Simulation summary

When AlTe in F-43m is calculated with HSE06+D3(BJ) (remark: doubtful: it includes the strain energy of another functional's geometry), the heat of formation is 0.2 eV/atom.
We ran rVV10 on monoclinic NbCdCl4 in C2/m, no. 12 and found that its heat of formation is -1.2 eV/atom.
When hexagonal LiTaSe2 in P-6m2, no. 187 is calculated with hybrid DFT (HSE06) (remark: doubtful: it includes the strain energy of another functional's geometry), the heat of formation is -1.1 eV/atom.
When cubic Ba2IrNiO6 in Fm-3m, no. 225 is calculated with DFT-PBEsol, the heat of formation is -1.7 eV/atom.
When orthorhombic BiSbOSe2 in Cmc2_1, no. 36 is calculated with SevenNet-l3i5 (machine-learned potential), the heat of formation is -0.6 eV/atom.
We ran DFT (r2SCAN) on orthorhombic MoRh2 in Cmcm, no. 63 and found that its heat of formation is -0.3 eV/atom.
When TaVSi2P2 in P4mm is calculated with hybrid DFT (HSE06), the heat of formation is -0.7 eV/atom.
We ran DFT (r2SCAN) on tetragonal SrMgTiPt2 in I-4m2, no. 119 and found that its heat of formation is -0.8 eV/atom.
When trigonal CuIn2SnBi in P3m1, no. 156 is calculated with hybrid DFT (HSE06), the heat of formation is 0.1 eV/atom.
We ran DFT (LDA) on tetragonal AlBN2 in P-4m2, no. 115 (remark: doubtful: it includes the strain energy of another functional's geometry) and found that its heat of formation is -1.3 eV/atom.
When Mg4SnTe5 in Immm is calculated with optB88-vdW, the heat of formation is -0.8 eV/atom.
When CaY2InO in P4/mmm is calculated with hybrid DFT (HSE06), the heat of formation is -1.5 eV/atom.
When hexagonal ordered Mg0.875Zn0.125 in P-6m2, no. 187 is calculated with PET-MAD-S 1.6 (machine-learned potential), the heat of formation is 0.0 eV/atom.
When tetragonal Cu2IrZn in P4/mmm, no. 123 is calculated with DFT (LDA) (remark: doubtful: it includes the strain energy of another functional's geometry), the heat of formation is -0.1 eV/atom.
We ran DFT-PBEsol on trigonal LaRhBiO6 in P312, no. 149 and found that its heat of formation is -1.6 eV/atom.
We ran MACE-MPA-0 (machine-learned potential) on rhombohedral ordered Mg0.5Hg0.5Se in R-3m, no. 166 and found that its heat of formation is -0.7 eV/atom.